Calculated properties

AlBAs2 [R3m], (11-20) surface, 3.7 Å film by DFT-PBEsol => ionization potential (IP) 5.4 eV
AgZn2GaS4 [I-42m], (1 0 0)-oriented surface, 13.7 Å slab by DFT-r2SCAN => ionization potential (IP) 6.4 eV